Calculated properties

| Crystal | Case | Method | Remark | Result |
|---|---|---|---|---|
| PF3 adsorbed on Rh(111) | A = 1.01 nm² | optB88-vdW//rev-vdW-DF2 | a forced packing, past saturation | average binding energy per adsorbate at 7.0 per nm², with negative meaning bound -1.10 eV |
| borosilicate glass (BSG) with 4 B atoms per 15 Si atoms (Si30B8O72 cell) | one H2 molecule, most stable site in a single supercell, center 3.07 Å from the nearest unperturbed host atom, shortest guest–host distance d(H–O) = 2.75 Å | PBE0-D3(BJ) on r²SCAN+rVV10 geometries | not checked against measurements; the glass is a bond-switching model | E_sol (vs. free gas, < 0 if bound) -0.14 eV |